First-principles data

Within r²SCAN, La2YRh4As3 (P-4m2) is found to have a formation energy of -1.1 eV/atom.